Computed values

Calculations on the (001) surface plane of CaFe2O4-type BaLa₂O₄ with r2SCAN+rVV10 yield an E_ads of H₂O (this calculation's functional) of -1.15 eV.

Calculations on the (210) surface plane of barite-type barium selenate with r2SCAN yield an E_ads of H₂O (this calculation's functional) of -0.69 eV.

Calculations on the (201) surface of Na2MgBr4 [Cmmm] with r2SCAN+rVV10 yield an E_ads of H₂O (this calculation's functional) of -0.79 eV.

Calculations on the (102) surface plane of Ba₂In₅As₅ [Pnma] with r2SCAN+rVV10 yield an E_ads of H₂O (this calculation's functional) of -1.04 eV.

With r2SCAN+rVV10, we obtain for the (11-20) surface plane of CdAlAsS [R3m] an E_ads of H₂O (this calculation's functional) of -1.31 eV.

Calculations on the (11-23) surface of Ti8O13 [R-3] with r2SCAN+rVV10 yield an E_ads of H₂O (this calculation's functional) of -1.19 eV.

Calculations on the (001) surface plane of y-yttrium disilicate with r2SCAN+rVV10 yield an E_ads of H₂O (this calculation's functional) of -1.67 eV.